According to SCAN, PbSnSTe in Pmm2 (remark: doubtful: it includes the strain energy of another functional's geometry) has a formation enthalpy of -0.34 eV/atom.